crystal & space group & method & formation energy per atom [eV atom⁻¹] \\
\hline
tetragonal AgCa₄O₅ & I4/m & RPA@r2SCAN & -2.6 \\